DFT results

r²SCAN predicts that a (2 1 0) slab of rocksalt nickel hydride (NM calculation) has a surface formation energy of 1.7 J m⁻².

r2SCAN+rVV10 predicts that CoTh2N3 in Immm has an atomic volume of 14 Å^3/atom.

PBE-D3 predicts that Zn ZIF with Cl at position 2 and H at 4 and 5 has a volumetric elastic modulus of 8.84 GPa, a static dielectric constant of 2.08 and a largest pore cavity diameter d_LCD of 11.1 angstrom.

BEEF-vdW predicts that Nb5CuSn3 in P6_3/mcm has an atomic volume of 19 Å^3/atom.

r²SCAN predicts that a (1 0 0) slab of WSeBr in F-43m has an ionisation energy I at the semilocal level of 4.98 eV and an electron affinity χ from a semilocal functional of 3.77 eV.

r2SCAN+D4 predicts that LaBi2O4Cl in P4/mmm has a magnetic moment of 0.0 μB/atom.

r2SCAN+rVV10 predicts that the (110) surface of Heusler Ru2TiSn in Fm-3m has a surface formation energy of 2.5 J m⁻².

LDA predicts that mixed Br/CN-terminated Si(111) (Br:CN = 2:1) has a grafting energy of -0.525 eV per site, an IE of 6.63 eV and a χ of 6.16 eV.